Simulation summary

an O vacancy with 2 Al in place of Zr and Hf beside it near the interface of orthorhombic Hf0.5Zr0.5O2(100) on amorphous SiO2 (at a depth of 0.7 Å in orthorhombic Hf0.5Zr0.5O2, measured from interface 1) was studied in r²SCAN (remark: one site in one model; a metastable level in HSE06; includes a wider rearrangement of the stack; the same calculation in HSE06 missed its lab check), where its E_t − E_V (-1/-2, o-Hf0.5Zr0.5O2) equals 4.17 eV.

Within LAK on r²SCAN geometries, an O atom (bonded to 1 In and 2 Ga; 2.65 Å from the defect) at an O vacancy holding one H (charge +1; as H on metal; the missing O was bonded to 2 In and 1 Ga; nearest metals Ga at 2.0 Å, In at 2.1 Å, In at 2.7 Å, Ga at 3.0 Å and Zn at 3.3 Å) in low-density amorphous InGaZnO4 (5.53 g/cm³) (remark: such values missed their lab check; a learned potential made the glass) is found to have a ¹⁷O quadrupolar coupling constant C_Q of 5.08 MHz.

an added oxygen atom in amorphous WSi2 (in one cell, at the highest saddle of the easiest endless path, with nearby atoms Si 1.71, Si 1.77, Si 1.96, W 2.58 Å away) was studied in r²SCAN (remark: a learned potential made the glass), where its Bader charge Q_B of oxygen equals -1.72 e, its approximate V̄_O per atom equals 9.8 Å³ and its maximum host-atom displacement (Si atom) equals 0.94 angstrom.

Within binary-encounter-Bethe (BEB) theory on Hartree-Fock orbitals with an ωB97M-V threshold, gaseous S2Cl2 (name: disulfur dichloride) (remark: not checked against measurements) is found to have an electron-impact ionization rate constant (Maxwellian EEDF, T_e = 2 eV) of 2.9e-16 m³/s, an electron-impact ionization rate constant (Maxwellian EEDF, T_e = 3 eV) of 2.5e-15 m³/s, an electron-impact ionization rate constant (Maxwellian EEDF, T_e = 5 eV) of 1.7e-14 m³/s and an electron-impact ionization rate constant (Maxwellian EEDF, T_e = 10 eV) of 9e-14 m³/s.

Within transition-state theory on rev-vdW-DF2//r²SCAN+rVV10, the reaction Mo(PhEt)2 → C16H19Mo* + H* (by C-H scission; Mo(PhEt)2 = bis(ethylbenzene)molybdenum) on pristine Pt(111) (lateral cell area 1.07 nm², under 10 Pa of gas) (remark: this method missed its lab check on sticking probabilities; crowded by its periodic images; the adsorbed molecule has a nearly broken bond; with estimated vibrations) is found to have a k_B T² d ln k/dT for the reaction from the adsorbed state at 250 °C of 1.21 eV and a log10 of the rate constant from the adsorbed state in s⁻¹ at 250 °C of 3.7.

Within optB88-vdW//PBE0-D3(BJ), the gas-phase reaction TaI3 → TaI2 + I (remark: not checked against measurements; a ground state's spin is unsure) is found to have a Δ_rH(298 K) of 325.4 kJ/mol.

Within rev-vdW-DF2, the formation of HN(CH3)2* and Si* from SiN(CH3)2* and H* on the Ni-terminated (100) facet of delta-Ni2Si (axis convention b < a < c) (remark: this method missed its lab check) is found to have a ΔE‡ from the separately adsorbed reactants of 1.56 eV.

Within B3LYP-D4/C-PCM, the wet-etch step in which aqueous HF2⁻ breaks the Si-H bond of the silicon model cluster Si(SiH3)(OH)2-H (3 additional explicit water molecules, 1 M etchant, associative mechanism) (remark: this method missed its lab check) is found to have a rise in G at 25 °C evaluated between the same two points as the ωB97M-V barrier of 50.3 kJ/mol.

Within RPBE//rev-vdW-DF2, the reaction SiN(C(CH3)(NCH3))(CH3)* → Me-amd* + Si* on Sc/Si-terminated ScSi(010) (axes c < a < b) (Me-amd: N,N'-dimethylacetamidinate) (remark: not checked against measurements; the program warned about an electronic state) is found to have a ΔE of reaction with adsorbates at infinite separation of -1.38 eV.

The etch step (*N)SiF3 + HCl(g) → *NH + SiClF3(g) (HCl breaking the last Si-N back bond; once the site has reacted with 2 HF) on OH/NH-terminated β-Si3N4(0001) (6.0 OH/nm², 6.0 NH/nm²) (in-plane cell area of 1.50 nm²) was studied in HSE06-D3(BJ)//r²SCAN+rVV10 (remark: r2SCAN+rVV10 missed its lab check on barriers; the reference surface relaxed to a lower form; the surface is metastable, as it has a lower form), where its reaction barrier measured from the adsorbed initial state equals 1.09 eV, its ΔE_TS vs. isolated reactants equals 0.65 eV and its backward barrier from the surface-bound products equals 1.17 eV.

The reaction Zr* + F* + Ga(NMe2)3(g) → Zr(NMe2)* + GaF(NMe2)2(g) at the added Zr atom (originally bonded to 6 F) on β-ZrF4(100) plus one ZrF4 formula unit (cell area 1.54 nm²) was studied in HSE06-D3(BJ)//r²SCAN+rVV10 (remark: not checked against measurements), where its reaction energy of the ligand's uptake equals 0.01 eV.

Within r²SCAN + Landauer transport, the B20 CoSi(001) / 4 atomic planes of bcc Ta(110) / B20 CoSi(001) junction (lowest layer named first, shared in-plane supercell holding 5:12:5 surface cells, peak strain 3.2%, angle between close-packed rows across the lower interface 8°, across the upper 8°) (remark: this method missed its lab check on sharp joins of pure metals; an idealized interface; may not be converged; sensitive to the cell, as the crystal has few channels) is found to have an AR_↑ of 93.4 fΩ m² and a specific resistance of the spin-down channel of 94.1 fΩ m².

C at the Si position neighboring a H interstitial (C(Si)–H(i)) in α-quartz O2Si (space group P3221, #154) (charge -1, C1 symmetry, local vibrational mode: the 2nd highest of 6, a bend or wag of H across its bond to C) was studied in PBEsol at r²SCAN's lattice, where its vibrational frequency in the harmonic approximation equals 1442 cm-1.

B6Y (space group Pm-3m, #221) (r2SCAN-optimized geometry) was studied in r²SCAN, where its ballistic conductance per unit area across the (001) plane equals 0.510 ×10¹⁵ S/m², its ballistic conductance per unit area across the (110) plane equals 0.471 ×10¹⁵ S/m² and its ballistic conductance per unit area across the (111) plane equals 0.479 ×10¹⁵ S/m².

Within r²SCAN, a freestanding [100]-oriented nanowire, 0.8 nm in diameter, of Al3Sc (space group Pm-3m, #221) (modeled as a periodic Al9Sc3 cell of 12 atoms) (remark: not checked against measurements) is found to have an energy per atom relative to the bulk crystal at 0 K of 0.946 eV per atom and an excess energy normalized by the nominal surface area at 0 K of 1.77 J/m².

Mn impurity at the coincidence interface of (111)-oriented Cu and (0001)-oriented Ti (1 solute per 0.66 nm², 4:3 surface unit cell match, twist angle 30°, Ti strain -0.6% and -0.6%) was studied in RPBE (remark: the same calculation in r2SCAN missed its lab check; an idealized interface, with no sites tried inside the Ti; the conductor would break within itself first), where its Rice-Wang change in cleavage work per impurity atom (negative when embrittling), impurity left on the Cu side of the cleaved interface equals 0.10 eV.

the aqueous half-reaction [VO(OH)2(H2O)2] + H2O + H⁺ + e⁻ ⇌ [V(OH)3(H2O)3] was studied in PBE0-D3(BJ)/SMD//B3LYP-D4 with no outer waters (remark: the same calculation in ωB97M-V/SMD missed its lab check; the method's mean absolute error on like measurements is 0.38 V), where its standard electrode potential vs SHE equals 0.08 V.

The band of the wag of SiH2 bonded to two Si (one mode per cell) at the reacting site after the step Si2H6(g) → Si2H5* + H* (at two bonded surface atoms (bare Si and bare Si)) on Si(110) covered with hydrogen except at the reacting site (simulation cell of 1.3 nm²) was studied in GGA-PBEsol (remark: not checked against measurements; the product may have lower forms), where its IR intensity per cell with the field normal to the surface equals 48 km/mol.

the reactant complex (RC) of the protolysis NiCl2(g) + CH3OH(g) → Ni(CH3O)Cl(g) + HCl(g) (triplet electronic state) was studied in r²SCAN-D4//ωB97X-D3(BJ) (remark: not checked against measurements), where its relative enthalpy at 298 K (vs. separated reactants) equals -89.8 kJ/mol.

Within PBE0-D3(BJ)//ωB97X-D3(BJ), gaseous MoCl3(NCMe) (name: (acetonitrile)trichloromolybdenum) (remark: not checked against measurements) is found to have an IE_v of 7.82 eV, an adiabatic ionisation energy of 6.87 eV, an EA_v of 1.32 eV, an EA_ad of 2.22 eV and a VDE (anion) of 2.81 eV.

a Pca2_1 ZrO2 (011) slab in vacuum (8 cation layers) (polar direction [001], 1×2 periodicity, adsorbed F⁻ (positive face) and F substituting for lattice O (negative face), each at 1 per 76 Å² cell) was studied in r²SCAN+rVV10 (remark: not checked against measurements; it may have no barrier to the lower form; only metastable; the k-mesh can miss a band edge), where its depth of the bulk conduction band minimum below the vacuum level of the positive polar face equals 3.22 eV and its bulk-based EA of the negatively polarized surface equals 3.03 eV.

A Ru atom (in C14H17Ru; bonded to 8 C, and to 2 Al and Ru of the surface) of reacted Ru(EtCp)2 (split into C14H17Ru (on Al and Ru) and H (on Ru)) on bare RuAl(110) (coverage 1.00 per nm²) was studied in r²SCAN+rVV10 (remark: other products may be lower), where its shortest Ru–C bond length equals 2.11 angstrom, its maximum Ru–C bond length equals 2.36 angstrom, its shortest Ru–Al bond length to the surface equals 2.64 angstrom, its d_max(Ru–Al_surf) equals 2.90 angstrom, its length of the Ru–Ru bond to the surface equals 3.05 angstrom and its perpendicular height above the outermost heavy atom of the adsorbate-free substrate equals 2.3 angstrom.

Within HSE06 (partly with r²SCAN force constants) + T-matrix and Boltzmann transport, Cd at the C position (CdC) in 3C-CSi (space group F-43m, #216) (q = +1, 2S = 3, no scattering by free electrons or holes) (remark: the same calculation in r2SCAN missed its lab check on dopants that give free carriers; the defect's scattering is probably a little low; leaves out scattering by the defect's spin or reorientation; may not be converged in the phonon mesh; from a small supercell, whose images affect the defect strongly) is found to have a k_L (300 K, defect conc. 1e17 cm⁻³) of 538 W/m-K, a 300 K lattice thermal conductivity at a defect density of 1E18 cm-3 of 521 W/m-K, a κ_ph (T = 300 K, n_def = 1 × 10¹⁹ cm⁻³) of 421 W/m-K and a κ_latt(300 K) at a defect concentration of 1×10²⁰ cm⁻³ of 185 W/m-K.

Hf on Ga's site in CuAu-I ordered InGaAs2 (space group P-4m2) (In and Ga in alternate (001) planes (the real alloy is mostly random), charge +1, atom: As with 1 Ga at 2.50 Å, 1 Hf at 2.58 Å and 2 In at 2.66 Å, 2.6 Å from the defect) was studied in r²SCAN, where its ground-state Bader charge of As equals -0.95 e and its As Bader charge variation ΔQ with respect to the perfect lattice equals -0.26 e.